Calculated properties

ωB97M-V//ωB97X-D3(BJ) run on reaction VO(NH2)2(g) → V(NH2)2(g) + O(g) (remark: not checked against measurements; unsure, as CCSD(T) disagrees) finished: D_0 = 6.38 eV
PBE0-D3(BJ)//ωB97X-D3(BJ) run on gas-phase dissociation Zn(OEt) → Zn + OEt (remark: not checked against measurements; a structure keeps a stray imaginary mode) finished: D_0 = 1.08 eV